With r2SCAN, we obtain for a substitutional Mo impurity at the Zr site in AgPdZr in P4/nmm (1 in 8) a substitution energy of 1.15 eV. With HSE06, we obtain for Al substituting for B in SrB2F8 in C2/m (1 in 8) (remark: doubtful: it includes the strain energy of another functional's geometry) a substitution energy of -1.94 eV. Calculations on a neutral vacancy on the P sublattice (site 4 of 4) in Ga6P4AsSb in P3m1 (36-atom cell) with WC (remark: doubtful) yield a net spin moment of the cell of 0.183 μB and a largest spin moment on one atom of 0.031 μB. Calculations on a substitutional Te impurity at the S site in wurtzite zinc monosulfide (5.56% Te) with GW (G₀W₀@r2SCAN) yield a calculated widest gap near the Fermi level of 3.141 eV and a calculated gap between filled and empty levels of 3.141 eV. Measurements on undoped ZnS (2H, P63mc) find a band gap of 3.91 eV (2 K, gap at Gamma). Calculations on AgCuPt2Mn4 in C222 with SevenNet-l3i5 (machine-learned potential) (remark: not the ground state) yield a formation energy of -0.05 eV/atom. With r2SCAN, we obtain for Na substituting for Zr (15-fold site) in Zr3AlC in Cmcm (1 in 18) a lattice constant a of 3.407 Å, a lattice constant b of 11.76 Å, a lattice constant c of 9.144 Å, a mean distance from the doped site to its 2 nearest neighbours of 2.507 Å and a change in volume per atom of 0.546 %. Calculations on a (100) slab of ZnBeS2 in Pna2_1 (12.4 Å film) with PBEsol yield an electron affinity of 3.08 eV. With HSE06, we obtain for CaCu4Zn4 in I4/m a calculated band gap of 0.00 eV.